Computed values

*CH3OH → *CH3O + *H on the Al/Ru-terminated RuAl(110) facet by r2SCAN+rVV10//rev-vdW-DF2 (remark: not checked against measurements; the slab's lower magnetic state isn't used) -> reaction energy relative to isolated adsorbed species, without coadsorbate interactions -1.05 eV
OCHCH2CO* → CHCH2CO* + O* on Ir(100) by rev-vdW-DF2 (remark: not checked against measurements) -> reaction energy relative to isolated adsorbed species, without coadsorbate interactions -0.18 eV
cyclo[CH2CH2CHCHCH2CHCHCH](ads) + O(ads) → cyclo[CH2CHCHCH2CHCHCHCH](ads) + OH(ads) on Rh(100) by r2SCAN+rVV10//rev-vdW-DF2 (remark: not checked against measurements) -> reaction energy relative to isolated adsorbed species, without coadsorbate interactions -0.70 eV